Within HSE06, LaTlSe₃ (#59) is found to have a calculated band gap of 1.3 eV.